Calculated properties

Formula & Symmetry & System & Method & Remark & Result \\
\hline
polar Pca2₁ HfO$_{2}$ with cation-site fractions of 12.5% Ga and 12.5% Nb & - & stress-free cell, one SQS of composition Hf$_{24}$Ga$_{4}$Nb$_{4}$O$_{64}$, uniform +P to -P reversal, polar ↔ spacer layers & DFT (LDA) & not checked against measurements & switching barrier 66.6 meV per formula unit; energy of the reversed state relative to the start, with the dopants left in place 12.7 meV per formula unit; spontaneous polarization (half the charge switched along c) 49.3 μC/cm² \\
interstitial H near the Si$_{3}$N$_{4}$/Al$_{0.25}$Ga$_{0.75}$N interfaces on both polar faces & - & 3.6 Å into the Al0.25Ga0.75N from interface 1, the metal face, (0001), of Al0.25Ga0.75N against Si3N4, bonded to 1 N at charge +1, bonded to 1 Al + 2 Ga at charge -1 & TASK & one site in one model; its depth differs with its charge; the same calculation in HSE06 missed its lab check & transition level above valence band of Al0.25Ga0.75N (+1/-1) 2.50 eV \\
Rh(CH3C(O)CHC(CH2)O)(acac) adsorbed on Si-terminated MnP-type RhSi(011) (axes b < a < c) & - & acac: acetylacetonate & rev-vdW-DF2 & this method missed its lab check & formation energy (against Rh(s), CH4(g), H2O(g) and H2(g)) 8.75 eV \\
gas-phase reaction Ru(EtCp)(dmpd) + Si(OH)4 → Ru(OSi(OH)3)(dmpd) + EtCpH & - & second reactant: a molecular model of a silanol, in a model with no Si-H; surface modeled: silica; EtCpH: 1-ethylcyclopentadiene, dmpd: 2,4-dimethylpentadienyl & transition-state theory with Eckart tunneling on ωB97M-V//ωB97X-D3(BJ) & not checked against measurements; part of the path wasn't followed, so the barrier may be higher & log10 of the reaction probability per collision (100 °C, high-pressure limit) -27.9; log10 of the reaction probability per collision (200 °C, high-pressure limit) -23.4; log10 of the reaction probability per collision (300 °C, high-pressure limit) -20.5; log10 of the reaction probability per collision (400 °C, high-pressure limit) -18.5 \\
breakdown of CCN already adsorbed on Si-terminated NiSi$_{2}$(111) into CN* and adsorbed C & - & - & optB88-vdW//rev-vdW-DF2 & not checked against measurements & reaction energy (each species adsorbed separately) 1.00 eV \\
RuAl & #221 & nitrogen interstitial migration & DFT (r2SCAN) & not checked against measurements & migration barrier for diffusion in three dimensions (without zero-point energy) 2.04 eV; migration barrier for diffusion in three dimensions (with zero-point energy) 2.00 eV \\
baddeleyite-type HfO$_{2}$ & - & arsenic interstitial, minimum-energy geometry along the jump path & hybrid DFT (HSE06) & not checked against measurements & relaxation volume (charge +3, Fermi level at the valence band top) 18.2 Å³; relaxation volume (charge +3, Fermi level at the conduction band bottom) 18.4 Å³ \\
Pca21-phase ZrO$_{2}$ doped with 6.25% Gd and 3.12% Si (cation-site basis) and containing 1.56% compensating O vacancies (O-site basis) & - & σ = 0, Zr$_{29}$Gd$_{2}$SiO$_{63}$ SQS (one configuration), lowest path found for P reversal of 32 f.u., no constraint on the path & r2SCAN+rVV10 & 4f levels left out & volume per cation site (at the transition state) 34.24 Å³; computed band gap (at the transition state) 3.98 eV \\
near-interface Sn_Ga plus F in an a-Al$_{2}$O$_{3}$/a-InGaZnO$_{4}$ stack & - & depth in a-InGaZnO$_{4}$ = 0.6 Å, relative to interface 1 & hybrid DFT (HSE06) & one site in one model; not checked against measurements & passivation reaction energy (negative if exothermic) exchanging atoms with F2 molecules (Fermi level at mid-gap of amorphous InGaZnO4) -0.51 eV; passivation reaction energy (negative if exothermic) from HF, releasing 1/2 H2 (Fermi level at mid-gap of amorphous InGaZnO4) 2.39 eV \\
gaseous Cr(C2H4)(CO)5 & - & - & PBE0-D3(BJ) & - & shortest Cr-C distance (centre to ligand) 1.850 Å; longest Cr-C distance (centre to ligand) 2.282 Å; intrinsic atomic orbital charge on the central Cr 0.37 e; Bader charge on the central Cr 1.15 e \\
amorphous SiO2 with 4.1 OH per nm² & - & reaction O-[C3H9Si]* + Ru(EtCp)2 → O-Ru(EtCp)* + [C3H9Si]EtCp (Ru(EtCp)2 = bis(ethylcyclopentadienyl)ruthenium) at a full inhibitor layer of (dimethylamino)trimethylsilane (bound by SiMe3(NMe2) + H* → SiC3H9* + C2H7N; 2.8 per nm²), 1.45 nm² cell & rev-vdW-DF2//r2SCAN+rVV10 & not checked against measurements; from a constrained structure, not a true saddle; one patch of a glass that a learned potential made; the slab has a lower form & transition-state energy (relative to the separated reactants) 4.28 eV; activation barrier (from the adsorbed state) 4.84 eV \\
amorphous Ga-Zn oxide (Ga:Zn = 1:2) & - & Zn atom (bonded to 3 O; to 4 O without the defect; 1.85 Å from the defect) at an O vacancy holding one H (charge -1; as H on metal; the missing O was bonded to 1 Ga and 3 Zn; nearest metals Zn at 1.5 Å, Zn at 1.6 Å, Zn at 1.8 Å, Zn at 2.0 Å and Zn at 3.3 Å) & DFT (r2SCAN) & not checked against measurements; a learned potential made the glass; metals trap two of the electrons, and in HSE06 such forms are almost never as stable as charge +1; without the cell's charged background, about 0.2 eV higher per unit of positive charge; with the core hole its sign may differ & initial-state Zn 1s binding-energy shift (relative to its element's mean in the defect-free film) 0.55 eV; initial-state Zn 1s binding-energy shift (relative to the same atom without the defect) 0.80 eV \\